Crystal, Case, Functional, Remark, Result
the gas-phase reaction HfCp(NMe2)3 + HF → HfCpF(NMe2)2 + HNMe2, -, transition-state theory on r2SCAN-D4//PBE0-D3(BJ), not checked against measurements; the reactants first form a complex; the barrier from the reactants' complex may be much higher; at the collision or kT/h limit, log10 k_eff (s⁻¹) per molecule at 100 Pa co-reactant pressure and 200 °C 6.9
the gas-phase reaction Co(MeCp)(chd) + H2 → CoH(chd) + MeCpH, "chd: 1,3-cyclohexadiene", transition-state theory on ωB97M(2)//PBE0-D3(BJ), not checked against measurements; the saddle lies below the separated products; far from the other functionals; the products need a change of spin; oxidative addition wasn't searched, log10 k_eff (s⁻¹) per molecule at 100 Pa co-reactant pressure and 200 °C -32.5; log10 k_eff (s⁻¹) per molecule at 100 Pa co-reactant pressure and 300 °C -24.8; log10 k_eff (s⁻¹) per molecule at 100 Pa co-reactant pressure and 400 °C -19.5
gas-phase reaction La(Me-amd)3 + H2O → La(OH)(Me-amd)2 + HMe-amd, "Me-amd: N,N'-dimethylacetamidinato", transition-state theory on PBE0-D3(BJ), not checked against measurements; the saddle lies below the separated products; the reactants first form a complex; the barrier from the reactants' complex may be much higher; at the collision or kT/h limit, log10 k_eff (s⁻¹) per molecule at 100 Pa co-reactant pressure and 200 °C 7.0
gas-phase reaction Te(NEt2)2 + NH3 → Te(NH2)(NEt2) + HNEt2, -, transition-state theory on r2SCAN-D4//PBE0-D3(BJ), not checked against measurements; the barrier from the reactants' complex may be much higher, log10 k_eff (s⁻¹) per molecule at 100 Pa co-reactant pressure and 200 °C -4.2; log10 k_eff (s⁻¹) per molecule at 100 Pa co-reactant pressure and 300 °C -3.1; log10 k_eff (s⁻¹) per molecule at 100 Pa co-reactant pressure and 400 °C -2.2
gas-phase reaction Rh(EtCp)(chd) + NH3 → Rh(NH2)(chd) + EtCpH, "chd: 1,3-cyclohexadiene", transition-state theory on CCSD(T)//PBE0-D3(BJ), not checked against measurements; the saddle lies below the separated products; the barrier from the reactants' complex may be much higher, log10 k_eff (s⁻¹) per molecule at 100 Pa co-reactant pressure and 200 °C -16.9; log10 k_eff (s⁻¹) per molecule at 100 Pa co-reactant pressure and 300 °C -13.6; log10 k_eff (s⁻¹) per molecule at 100 Pa co-reactant pressure and 400 °C -11.2
gas-phase reaction Ti(NMe2)4 + HF → TiF(NMe2)3 + HNMe2, -, transition-state theory on ωB97M(2)//PBE0-D3(BJ), not checked against measurements; the reactants first form a complex; the barrier from the reactants' complex may be much higher, log10 k_eff (s⁻¹) per molecule at 100 Pa co-reactant pressure and 200 °C 6.6; log10 k_eff (s⁻¹) per molecule at 100 Pa co-reactant pressure and 300 °C 5.9; log10 k_eff (s⁻¹) per molecule at 100 Pa co-reactant pressure and 400 °C 5.5
the gas-phase reaction NiCp2 + HF → NiCpF + CpH, -, transition-state theory on ωB97M-V//PBE0-D3(BJ), "not checked against measurements; unsure, as CCSD(T) disagrees; the barrier from the reactants' complex may be much higher", log10 k_eff (s⁻¹) per molecule at 100 Pa co-reactant pressure and 200 °C -3.4; log10 k_eff (s⁻¹) per molecule at 100 Pa co-reactant pressure and 300 °C -2.1; log10 k_eff (s⁻¹) per molecule at 100 Pa co-reactant pressure and 400 °C -1.2
the gas-phase reaction Rh(Me-amd)(cod) + NH3 → Rh(NH2)(cod) + HMe-amd, "Me-amd: N,N'-dimethylacetamidinato, cod: 1,5-cyclooctadiene", transition-state theory on ωB97M-V//PBE0-D3(BJ), not checked against measurements; the saddle lies below the separated products; the reactants first form a complex; the barrier from the reactants' complex may be much higher, log10 k_eff (s⁻¹) per molecule at 100 Pa co-reactant pressure and 200 °C -6.1; log10 k_eff (s⁻¹) per molecule at 100 Pa co-reactant pressure and 300 °C -3.3; log10 k_eff (s⁻¹) per molecule at 100 Pa co-reactant pressure and 400 °C -1.4